First-principles data

ScPdNi2 [P4/mmm], Au substituting for Pd, 1 in 8 by DFT (PBEsol) => density of states within about 0.4 eV of the Fermi energy 0.929 states/eV per atom, maximum local spin moment 0.200 Bohr magnetons
trigonal InAl5P3As3 [P3m1, no. 156], tin substitutional on aluminum (site 4 of 5), 6.67% Sn substitution by MS2 => density of states within about 0.4 eV of the Fermi energy 0.215 states/eV per atom
rhombohedral Sc-Ru-Ni compound Sc2Ru3Ni [R-3m, no. 166], neutral oxygen at an interstitial site, 24-atom supercell by DFT (LDA) => density of states within about 0.4 eV of the Fermi energy 0.882 states/eV per atom
triclinic Pd-Al compound Pd5Al2 [P-1, no. 2], neutral palladium-on-aluminum antisite, 28-atom supercell by DFT (r2SCAN) => density of states within about 0.4 eV of the Fermi energy 0.425 states/eV per atom